Computed values

Compound	System	Method	Remark	Result
an adlayer of CH on Si-terminated C49-TiSi2(021) (axes a < c < b)	1.36 nm² cell	r2SCAN+rVV10//rev-vdW-DF2	not checked against measurements; the surface itself rearranges	average formation energy per adsorbate at a coverage of 9.6 nm⁻², relative to gas-phase CH4 and H2 1.45 eV; average formation energy per adsorbate at a coverage of 11.1 nm⁻², relative to gas-phase CH4 and H2 1.55 eV; average formation energy per adsorbate at a coverage of 11.8 nm⁻², relative to gas-phase CH4 and H2 1.62 eV
amorphous In-Ga oxide (In:Ga = 1:1)	O atom (bonded to 3 In; to 4 In without the defect; 2.69 Å from the defect) at an O vacancy holding one H (charge -1; as H on metal; the missing O was bonded to 3 In; nearest metals In at 1.6 Å, In at 2.1 Å, Ga at 3.1 Å, In at 3.5 Å and In at 3.6 Å)	r²SCAN	such values missed their lab check; a learned potential made the glass; it may ionize in a larger cell; metals trap two of the electrons, and in HSE06 such forms are almost never as stable as charge +1	¹⁷O NMR quadrupolar coupling parameter C_Q 4.55 MHz; quadrupolar asymmetry parameter η_Q 0.31
gas-phase reaction ZnH(SH) → Zn + H2S	-	PBE0-D3(BJ)	not checked against measurements	single-step enthalpy barrier at 298 K 259.3 kJ/mol; entropy of activation at 298 K and 1 bar (one step) 10 J/(mol K)
tetragonal P42/nmc ZrO2 with Zn and Mo substituting 3.12% and 3.12% of the cations, respectively	fully relaxed, single Zr30ZnMoO64 SQS	PBEsol	not checked against measurements	shortest cell edge in the pseudocubic setting 5.069 Å; intermediate edge length of the pseudocubic cell 5.070 Å; long-axis lattice parameter of the pseudocubic cell 5.181 Å